compound, symmetry, case, theory, remark, result
3C-silicon carbide, "F-43m, No. 216", "Zn interstitial, charge state +2, free-carrier scattering neglected", PBEsol (partly with r2SCAN force constants) + T-matrix and Boltzmann transport, "the same calculation in r2SCAN missed its lab check on dopants that give free carriers; the defect's scattering is probably a little low; may not be converged in the phonon mesh; rough, as it's largely extrapolated to long waves", phonon heat conductivity for 1 × 10²¹ defects per cubic centimeter at 300 K 70.9 W/m·K
sinoite (disilicon dinitride oxide), -, "N-on-O antisite paired with a vacant O site, charge 0, spin 1/2, about Cs symmetry, nucleus: Si with 4 N at 1.69 to 1.73 Å, 1.69 Å from the atom with the most spin, mean of 2 alike", DFT-HSE06, the isotropic part lacks core polarization, weakest principal silicon-29 hyperfine coupling 30.0 MHz; middle principal silicon-29 HFC value by magnitude 32.7 MHz; largest-magnitude principal component of A(²⁹Si) 33.9 MHz
O-deficient orthorhombic Pca2_1 ZrO₂ with uncompensated vacancies on 3.12% of the O sites, -, unstrained Zr₃₂O₆₂ supercell, DFT-HSE06, not checked against measurements, computed electronic band gap (counting any defect levels) 2.20 eV
Al substituting for Ti at the coincidence interface of C54 TiSi2(001) with Si-terminated 3C-SiC(111), -, "one solute atom per 0.59 nm², matched at 3:7 surface cells, rotated by 10.7°, SiC strained by 1.6% and 1%, with a the shortest axis and c the longest", RPBE, "the same calculation in r2SCAN missed its lab check; an idealized interface, with no sites tried inside the SiC", "Rice-Wang strengthening energy per solute atom (positive = strengthening, negative = embrittling), solute remaining on the TiSi₂ surface -0.78 eV"
neutral loss of CO on electron ionization of gas-phase FeI₂(CO)₃ (giving rearranged FeI₂(CO)₂⁺ + 2e⁻), -, -, PBE0-D3(BJ)//ωB97X-D3(BJ), not checked against measurements; a ground state's spin is unsure, reaction threshold energy from thermochemistry at 0 K 8.98 eV
gaseous SeOBr⁻, -, "triplet, anion of: bromooxoselenium", PBE0-D3(BJ)//ωB97X-D3(BJ), a ground state's spin is unsure, relative electronic energy of the singlet (triplet = 0) 0.12 eV
Al₃Ni₅, "Cmmm, No. 65", "(110) top surface, current along [001], single crystal, fully diffuse surfaces, setting with a < b", r2SCAN + a Boltzmann size-effect model, not checked against measurements; its bulk resistivity comes from a calculation that missed its lab check, electrical resistivity at T = 295 K for a square cross-section interconnect line with 5 nm width 29.6 micro-ohm cm; electrical resistivity at T = 295 K for a square cross-section interconnect line with 10 nm width 20.6 micro-ohm cm; electrical resistivity at T = 295 K for a square cross-section interconnect line with 20 nm width 15.7 micro-ohm cm
amorphous SiO₂ with 4.1 OH groups/nm², -, "N atom (in C12H34N4Zr; bonded to 2 C and Zr; one of 2 alike) of reacted Zr(NEtMe)4 (turned into C12H34N4Zr (with H2 from the slab, on O)), adsorbed at a surface density of 0.69 × 10¹⁴ per cm²", HSE06 ΔSCF on r2SCAN+rVV10 geometries, "its lab check passed, but had no case like this; one small patch, and a learned potential made the glass; the surface is metastable, as it has a lower form; other products may be lower", nitrogen 1s ionisation energy referred to the adsorbate-free surface's vacuum level after calibration against a single measured line 403.85 eV
gaseous InBr3(OMe2), -, name: tribromo(dimethyl ether)indium, ωB97M-V without VV10//ωB97X-D3(BJ), not checked against measurements, mean static electronic polarizability ⟨α⟩ 19.6 Å3
InNa₂, "C222₁, No. 20", "geometry optimized at the r²SCAN level, axis convention a < c < b", DFT-HSE06, "its Fermi surface is small, so slight doping could change this greatly", "ρλ along the a axis at constant λ 308 ×10⁻¹⁶ Ω m²; product of bulk resistivity and electron mean free path for current along b, with constant mean free path 422 ×10⁻¹⁶ Ω m²; resistivity–mean free path product for transport along c, constant-λ approximation 272 ×10⁻¹⁶ Ω m²; ρ·λ (constant-MFP model, with ρ taken as 3/Tr σ) 323 ×10⁻¹⁶ Ω m²"
gaseous [ZnMe(NMe2)]2, -, -, PBE0-D3(BJ), -, "magnitude of the dipole moment 0.55 D; highest occupied molecular orbital eigenvalue, ε_HOMO -6.13 eV; computed energy difference between the LUMO and the HOMO 5.69 eV; E_ZPVE 616.2 kJ/mol; S°_298 570 J/(mol K); harmonic wavenumber of the strongest infrared band 2973 cm^-1"
gaseous Hf(NCO)4⁻, -, "doublet, anion of: tetrakis(isocyanato)hafnium", ωB97X-D3(BJ), -, stockholder (Hirshfeld) charge on Hf 0.72 e; Hirshfeld charge on each isocyanato ligand -0.43 e; Hirshfeld atomic spin population of hafnium 0.81; Hirshfeld spin population on each isocyanato ligand 0.05
diamond cubic silicon, "Fd-3m, No. 227", "As substitutional paired with an As substitutional, ground-state configuration in each charge state", DFT-HSE06, the pair may not be bound, "lowest diagonal component of the elastic dipole tensor in its principal axes, for charge state +1 and a Fermi level at the valence band edge (positive if it swells the crystal) 0.9 eV; middle of the three eigenvalues of the elastic dipole P, charge state q = +1, Fermi level pinned at the VBM, P > 0 for expansion 0.9 eV; highest principal component of the elastic dipole tensor, P_max (charge state +1, Fermi level at the valence band maximum, positive for expansion of the host) 9.6 eV"
α-alumina, "R-3c, No. 167", "vacant O site paired with a H interstitial, charge -3, atom: O with 3 Al at 1.75 to 1.84 Å, 2.9 Å from the defect", DFT-r2SCAN, leaves out electrons in basins with no nucleus, QTAIM atomic charge of O in the ground state -1.67 e; change in O Bader charge relative to the perfect crystal 0.00 e
ruthenium aluminide, "Pm-3m, No. 221", "under (112)[-1-11] shear, all other stress components relaxed", RPBE, -, shear stress (true) at 1.4% applied shear strain 1.23 GPa; shear stress (true) at 3.5% applied shear strain 3.05 GPa; shear stress (true) at 7% applied shear strain 5.96 GPa; shear stress (true) at 10.5% applied shear strain 8.65 GPa; shear stress (true) at 14% applied shear strain 11.0 GPa; shear stress (true) at 17.5% applied shear strain 13.0 GPa
F at the Σ5 (310)[001] symmetric tilt grain boundary of Rh (fcc), -, 1.09 at/nm² of solute, DFT-r2SCAN, this method missed its lab check, "strongest-binding-site segregation energy, relative to the most stable site in bulk Rh (negative if bound) -1.51 eV"